slab model of the tetragonal HfO2 (001) surface (P42/nmc, free-standing, 8 cation layers), indexed on a 3.6 × 3.6 × 5.2 Å cell, bare by r2SCAN+rVV10 (remark: not checked against measurements) -> surface stress component parallel to the 5.04 Å lattice vector (positive = tensile) 2.15 N/m, diagonal component of the surface stress tensor perpendicular to the 5.04 Å lattice vector (tension taken as positive) 2.15 N/m, surface shear stress magnitude along the 5.04 Å cell vector 6.17 N/m